First-principles data

Task: estimate the RPBE ΔSCF on r2SCAN+rVV10 geometries result for a surface Ir atom (bonded to 9 Ir, and to 2 C and Co of the adsorbate; 0.2 Å above the adsorbate-free surface's top heavy atom) beside intact adsorbed CoCp2 on bare Ir(111) (coverage 0.98 per nm²) (remark: its lab check passed, but had no case like this; partly dissociated, with a bond stretched by over 18%).
Answer: core-level Ir 4f7/2 binding energy (from the Fermi level, calibrated to one measured line) 60.61 eV and core-level Ir 4f7/2 binding-energy shift (relative to the substrate's own line) -0.19 eV